Within HSE, a nearest-neighbor S_N–V_N pair in w-AlN (charge +1, spin 1/2, about C1 symmetry, nucleus: N with 4 Al at 1.87 to 1.89 Å, 4.52 Å from the atom with the most spin) is found to have an isotropic ¹⁴N hyperfine coupling a of 19.0 MHz, an axial ¹⁴N hyperfine coupling b (A∥ = a + 2b) of 2.31 MHz, a quadrupole coupling eQVzz/h of ¹⁴N of 0.06 MHz, a net spin on the atom (in its Voronoi cell) of 0.050 electrons, a net s spin on the atom (in its PAW sphere) of 0.007 electrons and a net p spin on the atom (in its PAW sphere) of 0.029 electrons.
A nearest-neighbor B_Ga–Zn_Ga pair in hexagonal GaN (charge 0, spin 1/2, about C1 symmetry, nucleus: N with 4 Ga at 1.94 to 1.96 Å, 2.98 Å from the atom with the most spin) was studied in PBEsol on HSE06 geometries, where its isotropic ¹⁴N hyperfine coupling a equals 4.38 MHz, its axial ¹⁴N hyperfine coupling b (A∥ = a + 2b) equals 3.41 MHz, its quadrupole coupling eQVzz/h of ¹⁴N equals -0.19 MHz and its net spin on the atom (in its Voronoi cell) equals 0.065 electrons.
Within r2SCAN on HSE06 geometries, a nearest-neighbor Be_B–C_N pair in BN [F-43m, no. 216] (charge -1, spin 1/2, about C3v symmetry, nucleus: N with 4 B at 1.55 to 1.59 Å, 2.45 Å from the atom with the most spin, mean of 3 alike) (remark: in a test radical the isotropic part was over 25% off the all-electron value) is found to have an isotropic ¹⁴N hyperfine coupling a of 12.4 MHz and an axial ¹⁴N hyperfine coupling b (A∥ = a + 2b) of 2.96 MHz.